DFT results

We ran optPBE-vdW on orthorhombic Al$_{4}$Cu$_{2}$NiRh (Imm2, No. 44) (remark: doubtful: it includes the strain energy of another functional's geometry) and found that its energy difference ΔE with respect to the Amm2 ordered configuration is 5.772 meV atom⁻¹.

When monoclinic GaInSc$_{2}$N$_{4}$ (Pm, No. 6) is calculated with RPA@r2SCAN, the energy difference ΔE with respect to the Amm2 ordered configuration is -15.21 meV atom⁻¹.

When monoclinic GaInB$_{2}$P$_{4}$ (C2, No. 5) (C2 order) is calculated with WC (remark: doubtful: it includes the strain energy of another functional's geometry), the energy difference ΔE with respect to the Amm2 ordered configuration is -9.657 meV atom⁻¹.

When orthorhombic Al$_{3}$GaSbPAs$_{2}$ (Imm2, No. 44) (Imm2 order with 50% unlike pairs) is calculated with GFN1-xTB (tight binding), the energy difference ΔE with respect to the Amm2 ordered configuration is -2.306 meV atom⁻¹.

When Ti4Ir2Si3Ge (Cm) is calculated with HSE (remark: doubtful: it includes the strain energy of another functional's geometry), the energy difference ΔE with respect to the Amm2 ordered configuration is -0.799 meV atom⁻¹.

We ran HSE on orthorhombic SnGa$_{2}$Pd$_{3}$Sr$_{3}$ (Imm2, No. 44) (remark: doubtful: it includes the strain energy of another functional's geometry) and found that its energy difference ΔE with respect to the Amm2 ordered configuration is 6.052 meV atom⁻¹.

We ran SevenNet-l3i5 (machine-learned potential) on Zr2Ti2Fe2As3 (Imm2) (remark: doubtful: it relaxed to a cell whose proportions differ from the given one's by over 8%) and found that its energy difference ΔE with respect to the Amm2 ordered configuration is 17.54 meV atom⁻¹.

We ran DFT-LDA on monoclinic GaIn$_{3}$P$_{2}$As$_{2}$ (C2, No. 5) (remark: doubtful: it includes the strain energy of another functional's geometry) and found that its energy difference ΔE with respect to the Amm2 ordered configuration is 1.241 meV atom⁻¹.

When triclinic Al$_{4}$CuPtCaSr (P1, No. 1) is calculated with BEEF-vdW (remark: doubtful: it includes the strain energy of another functional's geometry), the energy difference ΔE with respect to the Amm2 ordered configuration is 3.729 meV atom⁻¹.

We ran HSE on orthorhombic HgCd$_{3}$SeS$_{3}$ (Ima2, No. 46) and found that its energy difference ΔE with respect to the Amm2 ordered configuration is 3.482 meV atom⁻¹.

When orthorhombic GaScRbF$_{7}$ (Imma, No. 74) is calculated with BLYP (remark: doubtful: it includes the strain energy of another functional's geometry), the energy difference ΔE with respect to the Amm2 ordered configuration is -6.497 meV atom⁻¹.

We ran HSE on orthorhombic HgAg$_{2}$Yb$_{3}$Ge$_{3}$ (Imm2, No. 44) (remark: doubtful: it includes the strain energy of another functional's geometry) and found that its energy difference ΔE with respect to the Amm2 ordered configuration is 0.547 meV atom⁻¹.

When YSc3Sb3Te (Imma) is calculated with OFR2 (remark: doubtful: it includes the strain energy of another functional's geometry), the energy difference ΔE with respect to the Amm2 ordered configuration is 14.62 meV atom⁻¹.

We ran WC on monoclinic PtPdRb$_{2}$O$_{4}$ (C2, No. 5) (C2 order) (remark: doubtful: it includes the strain energy of another functional's geometry) and found that its energy difference ΔE with respect to the Amm2 ordered configuration is 0.594 meV atom⁻¹.

When Zr2IClBr4 (Cm) (Cm order with 33% unlike pairs) is calculated with rev-vdW-DF2 (remark: doubtful: it relaxed to a cell whose proportions differ from the given one's by over 8%), the energy difference ΔE with respect to the Amm2 ordered configuration is 2.297 meV atom⁻¹.

We ran HSE on Cd2HgZnSe4 (Ima2) and found that its energy difference ΔE with respect to the Amm2 ordered configuration is -0.891 meV atom⁻¹.

We ran GFN1-xTB (tight binding) on monoclinic Ga$_{2}$InBP$_{4}$ (Pm, No. 6) and found that its energy difference ΔE with respect to the Amm2 ordered configuration is -18.26 meV atom⁻¹.